Q: What does rigid-ion Morse (force field) give for the (110) surface of ZrTiO4 in C2/m (3.6 Å film)?
A: The surface energy γ is 1.49 J/m2.

Q: What does LDA give for the neutral V(P) defect in a sheet of nickel hexathiohypodiphosphate (relative to the pure elements, supercell of 30 atoms) (remark: doubtful)?
A: The formation energy E_f is -0.48 eV.

Task: estimate the TPSS result for a (100)-oriented slab of ordered GaP₀.₅As₀.₅ (t_film ≈ 8 Å, surface ∥ parent {11-20}_hex, N replacing the outermost As).
Answer: valence band maximum below the vacuum level 5.37 eV

Q: What does GGA-PBEsol give for the (110) face of B2 TiZn in Pm3̄m, no. 221 (d_slab = 13.2 Å)?
A: The surface energy γ is 2.13 J/m2.

Task: estimate the GGA-PBEsol result for a neutral O interstitial in TiNbGe4 in F222 (36-atom cell).
Answer: density of electronic states g(E) within roughly 0.4 eV on either side of the Fermi level 0.373 states/eV per atom

Q: What does r²SCAN give for orthorhombic ordered Cd₀.₇₅Zn₀.₂₅Se in Amm2, no. 38?
A: The volume per atom is 27.3 Å3/atom.

Q: What does LDA give for the (112̄0) face of hexagonal RhCo in P6̄m2, no. 187 (d_slab = 7.9 Å) (remark: doubtful: it includes the strain energy of another functional's geometry)?
A: The surface energy γ is 2.94 J/m2.

Task: estimate the PBE+D3(BJ) result for Se substituting for S (3-fold site) in Sb2S3 in R-3m (1 in 21).
Answer: substitution energy E_sub 0.08 eV

Task: estimate the GGA-PBE result for the (112̄0) face of trigonal Co₂Pd in P3̄m1, no. 164 (d_slab = 5.3 Å).
Answer: density of electronic states g(E) within roughly 0.2 eV on either side of the Fermi level 1.080 states/eV per atom, spin polarization around the Fermi energy -74.78 % and largest single-site spin moment (m_max) 1.933 μ_B

Q: What does GGA-PBE give for the (001) face of B1 aluminium nitride (d_slab = 4.0 Å)?
A: The surface energy γ is 1.31 J/m2.

Task: estimate the rev-vdW-DF2 result for a free-standing 2D crystal of hexagonal tungsten(IV) oxide in P6₃/mmc, no. 194 (number of layers: 3).
Answer: mean nearest-neighbour distance 2.051 angstrom, z_max − z_min of the atomic positions 12.58 angstrom and mean interlayer distance 5.051 angstrom

Q: What does GGA-PBE give for Sb substituting for Si (next to 4 Si) in Si3C in P-4m2 (16.7% Sb)?
A: The density of electronic states g(E) within roughly 0.4 eV on either side of the Fermi level is 0.236 states/eV per atom.

Task: estimate the PBE+D3(BJ) result for a free-standing 2D crystal of trigonal NbSSe in P3̄m1, no. 164 (number of layers: 4).
Answer: energy of cleavage 0.55 J/m2

Q: What does GGA-PBE give for the (111) surface of L12 Fe3Pt in Pm-3m (4.2 Å film)?
A: The electron work function is 4.71 eV.

Q: What does GGA-PBEsol give for the (112̄0) face of hexagonal Si₂CGe in P6₃mc, no. 186 (d_slab = 6.9 Å)?
A: The valence band maximum below the vacuum level is 4.57 eV.

Task: estimate the LDA result for TaNbN in P31m.
Answer: density of electronic states g(E) within roughly 0.4 eV on either side of the Fermi level 0.413 states/eV per atom